Q: What does Stillinger-Weber (force field) give for ordered Hg0.2Zn0.8S0.6Se0.4 (Cm) ((0001) in-plane biaxial strain of +2%)?
A: The volume is 22 Å³/atom.